1. interstitial C near the interface of SiO2 on 4H-SiC(1-100), 1.0 Å into the amorphous SiO2 from interface 2, bonded to 1 C + 3 Si at charge +2, bonded to 1 C + 2 Si at charge -2: HSE06 (remark: one site in one model; one charge is only metastable; not converged with the cell's size; its depth differs with its charge; this method missed its lab check; includes rebonding) vertical transition level for charge -2 to -1 above the VBM of 4H-SiC 1.83 eV, relaxation energy after the vertical transition from charge -2 to -1 1.93 eV, mass-weighted displacement ΔQ between charge states -1 and -2 10.2 amu^½ Å